First-principles data

| Compound | Symmetry | Functional | Remark | Net magnetic moment [μB/atom] |
|---|---|---|---|---|
| Ir$_{3}$Zr$_{5}$Hf | Fmmm | r²SCAN | - | 0.00 |
| YOF | P$\bar{3}$m1 | HSE06+D3 | - | 0.00 |
| Sb$_{2}$O$_{3}$ | Pccn | r2SCAN+rVV10 | - | 0.00 |
| Eu$_{3}$LiN$_{2}$ | P$\bar{3}$m1 | r²SCAN | - | 3.45 |
| ScTaNi2Si2 | Pmn21, #31 | r²SCAN | - | 0.00 |
| Pd$_{2}$NiRb$_{3}$F$_{9}$ | P$\bar{3}$m1 | PBE+U | - | 0.00 |
| CdBaSiSe$_{4}$ | Ama2 | r2SCAN+rVV10 | - | 0.00 |
| Co$_{4}$Si | P$\bar{3}$m1 | r²SCAN | - | 1.21 |
| TiMnO$_{3}$ | R3c | r2SCAN+U+rVV10 | - | 0.00 |
| KOH·5H$_{2}$O | Cmm2 | r2SCAN+rVV10 | - | 0.00 |
| Ca3Lu2P4 | C2/m | r2SCAN+rVV10 | - | 0.00 |
| KAlSiS4 | P422 | r²SCAN | - | 0.00 |
| ordered BiI$_{0.5}$Cl$_{0.5}$ | C2/m | r2SCAN+rVV10 | - | 0.00 |
| cotunnite HfO2 | Pnma | GGA-PBE | - | 0.00 |
| ordered U$_{2}$Zr$_{0.5}$Ti$_{0.5}$ | Pmmm | r²SCAN | - | 0.00 |
| Pt$_{2}$EuKP$_{2}$ | P$\bar{3}$m1 | r²SCAN | the magnetic order is undecided | 1.07 |
| HoK$_{3}$O$_{3}$ | C2/m | r²SCAN | 4f moments left out | 0.00 |
| YNaCs$_{2}$I$_{6}$ | Fm$\bar{3}$m | HSE06+D3 | - | 0.00 |
| BaAg$_{3}$S$_{2}$F | P$\bar{6}$m2 | r²SCAN | - | 0.00 |
| SrAu2F8 | I422 | r²SCAN | - | 0.00 |
| Al$_{4}$Ni$_{2}$Sc$_{3}$ | P$\bar{6}$ | r²SCAN | - | 0.00 |
| SnCuHf | P6$_{3}$mc | GGA-PBE | - | 0.00 |
| CoTlF$_{6}$ | P$\bar{1}$ | HSE | - | 0.00 |
| Al$_{4}$Ba$_{3}$Ge$_{2}$ | P$\bar{6}$2m | r²SCAN | - | 0.00 |
| NaAgTe | P-6m2 | r²SCAN | - | 0.00 |
| Ag$_{2}$RaSiSe$_{4}$ | I222 | r2SCAN+rVV10 | - | 0.00 |
| BeGd$_{2}$B$_{2}$C$_{2}$ | Cmmm | r²SCAN | - | 2.04 |
| VMo3O6 | R-3 | r2SCAN+U | - | 0.00 |
| Ba$_{2}$Si | Pnma | r2SCAN+rVV10 | - | 0.00 |
| Co$_{8}$O$_{9}$ | Cm | r2SCAN+U | - | 0.00 |
| CoZrI5F | P1 | r2SCAN+U | - | 0.00 |
| Eu$_{4}$N$_{2}$HBr | R$\bar{3}$m | r²SCAN | the magnetic order is undecided | 3.50 |